DFT results

* monoclinic LaMoO4Br in Pc, monoclinic: r2SCAN shifted to the HSE06 gap RI at 589 nm (along c) 2.17, refractive index at 589 nm for light polarized along b 2.21, refractive index along the a axis at 589 nm 2.24
* cubic Na2NiH6 in Fm-3m, cubic: r²SCAN energy above hull (E_hull) 0.0 meV per atom, cohesive energy of the solid 2.56 eV atom⁻¹, mass per unit volume 2.11 g/cm³
* orthorhombic Nb2MnIr5 in Amm2, orthorhombic: r²SCAN d_NN(Mn–Ir) 2.67 Å, nearest-neighbour Ir–Ir distance 2.71 Å, d_NN(Nb–Ir) 2.73 Å
* ScHf2Co2 in P4/mbm: r²SCAN ρλ product along the least favorable axis 23.7 ×10⁻¹⁶ Ω m²
* MgSc2Se4 spinel: r²SCAN mean Bader charge on magnesium atoms 1.66 e, mean Bader charge on scandium atoms 1.83 e, mean Bader charge on selenium atoms -1.33 e
* Sc5MgIr4 in P4/mmm: r²SCAN d_NN(Sc–Ir) 2.74 Å, d_NN(Sc–Mg) 3.17 Å
* triclinic C26H32Cl2N4NiO2 in P-1, triclinic: r2SCAN+rVV10 ratio of bulk modulus to shear modulus 2.30, speed of longitudinal sound waves 3.95 km/s, sound velocity v_T (shear mode) 2.07 km/s, average speed of sound 2.32 km/s, Debye temp. 334 K, minimum phonon thermal conductivity 1.1 W/(m K)
* orthorhombic MnNi3 in Pmmn, orthorhombic: r²SCAN ⟨V_Bader⟩(Mn) 10.2 Å^3, ⟨V_Bader⟩(Ni) 11.6 Å^3
* orthorhombic Sc6Ir5Ga in Immm, orthorhombic, recoil-free γ-ray resonance absorption by iridium-193: r²SCAN ⟨δ⟩ relative to Ir metal 1.29 mm/s
* triclinic C16H16N2O10Zn in P1, triclinic: r2SCAN+rVV10 formation enthalpy -0.53 eV atom⁻¹
* Y6Zn5Sn in Immm: r²SCAN bulk modulus K 66 GPa
* HfZr4N5 in I4/m: r²SCAN Im ε_inter at ħω = 0.5 eV 45, Im ε_inter at ħω = 0.75 eV 11, Im ε_inter at ħω = 1 eV 4.3, Im ε_inter at ħω = 1.25 eV 2.1, Im ε_inter at ħω = 1.5 eV 1.3, Im ε_inter at ħω = 2 eV 0.71
* rhombohedral Mg12Ga6Al in R-3, rhombohedral: r²SCAN optical absorption per unit volume of a small spherical particle in water between 400 and 700 nm 5.3 μm²/μm³, optical absorption per unit volume of a small spherical particle in water between 700 and 1350 nm 1.5 μm²/μm³
* SrMg6In2 in P4/mmm: r²SCAN modulus of rigidity (G) 21.6 GPa, Young's modulus of elasticity 54.5 GPa, Poisson's ratio ν 0.26, mass per unit volume 3.31 g/cm³, K 38.6 GPa, elastic anisotropy index Aᵁ 1.1
* monoclinic UH8C14O6 in C2/m, monoclinic: r2SCAN+rVV10 shifted to the HSE06 gap calculated absorption onset relative to the band gap 0.28 eV, photon energy hν at the 10 per micron onset of direct absorption 3.10 eV, direct absorption coefficient at 589 nm 0.00 per μm, ideal solar cell efficiency η (thickness L = 0.5 μm, direct absorption) 3.9 %
* rhombohedral BaZnGa2 in R-3m, rhombohedral: r²SCAN N(E_F) 0.46 per eV per atom
* tetragonal Zr2PtGe2 in P4/mbm, tetragonal: r²SCAN nearest-neighbour Ge–Ge distance 2.48 Å, d_NN(Pt–Ge) 2.56 Å, d_NN(Zr–Ge) 2.74 Å
* tetragonal Hg2GeS4 in I-4, tetragonal: r²SCAN formation enthalpy -0.30 eV atom⁻¹
* monoclinic Sn5O6 in P21/c, monoclinic: r2SCAN+rVV10 shifted to the HSE06 gap n (λ = 589 nm, E at 12° to a) 2.51, refractive index (589 nm, 14° from c) 2.70, refractive index at 589 nm for light polarized along b 2.78
* monoclinic K2LiLaBr6 in P21/c, monoclinic: r2SCAN+rVV10 occupation n_3p per K atom 6.0, band center ε_3p − E_VBM of occupied K states -11.55 eV, occupation n_5d per La atom 1.7, occupation n_4f per La atom 0.2, band center ε_4f − E_VBM of occupied La states -0.46 eV, occupation n_4p per Br atom 5.6
* cubic YPt4Ag in F-43m, cubic: r²SCAN (remark: metallic, and in good metals electrons carry most of the heat) ratio of bulk modulus to shear modulus 2.38, speed of longitudinal sound waves 4.36 km/s, sound velocity v_T (shear mode) 2.26 km/s, average speed of sound 2.53 km/s, Debye temp. 289 K, minimum phonon thermal conductivity 0.73 W/(m K)
* Nd2Cu2O2SeS in P4mm: r²SCAN hole effective mass m_h* in the (001) plane 0.80 mₑ, hole effective mass along [001] 4.6 mₑ
* hexagonal Ti4GaC2Bi in P-6m2, hexagonal: r²SCAN unscreened Drude plasma energy 4.01 eV, unscreened plasma energy (minimum over polarisation directions) 1.69 eV, energy of the lowest-lying plasmon 15.54 eV, quasi-static Q_LSPR (−ε_1/ε_2) at 633 nm 0.07, percentage of solar radiation absorbed by an opaque slab 43 %, visible light transmission (VLT) through a 10 nm film 29 %
* rhombohedral LiCr2TaO6 in R3, rhombohedral: r2SCAN+U net magnetization 0.00 Bohr magnetons per atom
* monoclinic TiTaNb4 in C2/m, monoclinic: r²SCAN mean Bader charge on titanium atoms 0.88 e, mean Bader charge on tantalum atoms -0.26 e, mean Bader charge on niobium atoms -0.15 e
* Sc2MgC in R-3m: r²SCAN mean imaginary dielectric constant ε₂ due to interband transitions at wavelengths of 800 to 2500 nm 32
* trigonal BaScIO6 in P312, trigonal: r2SCAN shifted to the HSE06 gap photon energy hν at the 1 per micron onset of direct absorption 5.10 eV, calculated absorption onset relative to the band gap 0.73 eV, photon energy hν at the 10 per micron onset of direct absorption 5.52 eV, direct absorption coefficient at 589 nm 0.00 per μm, ideal solar cell efficiency η (thickness L = 0.5 μm, direct absorption) 0.0 %
* monoclinic ScPd2Au6 in C2/m, monoclinic: r²SCAN d_NN(Pd–Au) 2.83 Å, d_NN(Sc–Au) 2.84 Å, nearest-neighbour Au–Au distance 2.86 Å
* tetragonal FeCu5Ga2 in P4/mmm, tetragonal: r²SCAN net magnetization 0.32 Bohr magnetons per atom
* orthorhombic Sr3Rh4Sb4 in Immm, orthorhombic: r²SCAN wavelength at the reflectance minimum 490 nm, R at the reflectance dip 41 %
* tetragonal La4Sn2N in I4/mmm, tetragonal: r²SCAN bulk modulus K 63 GPa
* rhombohedral AuSn2P in R3m, rhombohedral: r²SCAN ⟨V_Bader⟩(Au) 25.9 Å^3, ⟨V_Bader⟩(Sn) 20.6 Å^3, ⟨V_Bader⟩(P) 22.7 Å^3